Computed values

thermal atomic layer deposition of Ru on Ru(0001) using [RuCl₂(CO)₃]2 and N₂H₄, doses: 10 Pa for 2 s then 100 Pa for 10 s, with 5 s purges; a mean-field microkinetic model on rev-vdW-DF2 (worse than guessing on published processes) (remark: this model missed its lab check; depends on steps whose barriers are unknown; the model has no sink for the precursor's carbon, so any that stays limits growth; by-products leave only because the model's crowding weakens their binding; unlimited, CVD-like growth from an endless supply of gas); net Ru gain per ALD cycle at a substrate temperature of 300 °C 0.70 atoms/nm²; net Ru gain per ALD cycle at a substrate temperature of 400 °C 19 atoms/nm²